Calculations on Ir4 La1 Sr1 (R$\bar{3}$m) with DFT-r2SCAN yield a magnetization M of 0.00 μ_B/atom.
Calculations on Cd8 Cu16 Mo1 Se8 Sn7 Te24 (Cm) with r²SCAN+rVV10 (remark: the magnetic order is undecided) yield a magnetization M of 0.03 μ_B/atom.
With r²SCAN+rVV10, we obtain for As8 Ba1 La9 S1 Se1 (Cm) a magnetization M of 0.00 μ_B/atom.
Calculations on Br1 Cs1 Pb26 Se26 (Fm$\bar{3}$m) with HSEsol yield a magnetization M of 0.00 μ_B/atom.
Calculations on CrVS3 (P21/m) with DFT-r2SCAN yield a magnetization M of 0.00 μ_B/atom.
With DFT-r2SCAN, we obtain for Al3 Li1 Pd2 (P$\bar{3}$m1) a magnetization M of 0.00 μ_B/atom.
Calculations on Bi1 Li1 Mo1 O6 Sr1 (P2$_{1}$/m) with DFT-r2SCAN yield a magnetization M of 0.00 μ_B/atom.
Calculations on Ba1 Ca1 Sn1 (Pnma) with DFT-r2SCAN yield a magnetization M of 0.00 μ_B/atom.
With DFT-r2SCAN, we obtain for Ca3La3Os2O12 (P1) a magnetization M of 0.00 μ_B/atom.
With r²SCAN+rVV10, we obtain for Ca1 Cl8 H32 Mn1 N16 Zn2 (P2/m) (remark: the magnetic order is undecided) a magnetization M of 0.08 μ_B/atom.
Calculations on Cr1 Mn1 O7 Ti1 (P$\bar{3}$) with r²SCAN+U+rVV10 (remark: the magnetic order is undecided) yield a magnetization M of 0.30 μ_B/atom.
Calculations on Ag1 In2 N4 P1 (Pmn2$_{1}$) with DFT-r2SCAN yield a magnetization M of 0.00 μ_B/atom.